Calculated properties

Crystal & Space group & Case & lab value & Functional & Remark & Calculated band gap [eV] \\
\hline
AsCuSnTe & R3m & - & - & MS-PBEl & - & 0.00 \\
Ge₈PbSi₃ & P3m1 & sheared by +0.75% between the [11̄00] and [112̄0] axes & - & HSE06 & - & 0.15 \\
Al₄CuMo₃ & P4/mmm & - & - & HSE06 & - & 0.00 \\
FeO₃Ti & Amm2 & - & - & HSEsol & doubtful & 1.23 \\
Au₃GeSr₂ & R3̄m & under biaxial strain of -1.5% in the (0001) plane & - & HSE06 & - & 0.00 \\
CGeSi₁₀ & P3m1 & under biaxial strain of -3% in the (0001) plane & - & SOGGA & - & 0.00 \\
zinc-blende CdTe & - & - & band gap = 1.5 eV (sphalerite, at Γ) & HSE06 & - & 1.53 \\
AlSe & R3̄m & - & - & HSE06+D3(BJ) & - & 1.64 \\